First-principles data

A freestanding 2.95-nm-thick (001)-oriented thin film of niobium monoarsenide (NbAs) in #109 (20-atomic-layer film with inequivalent surfaces, ordered F overlayer (8.3 atoms nm⁻²) on the Nb-terminated top side, at 300 K, current parallel to the less conductive in-plane <100> axis, atomic-sphere projection) was studied in r²SCAN, where its proportion of conductance from surface states in the ballistic limit (weight within 5 Å of the surface exceeding 75%) equals 40 %.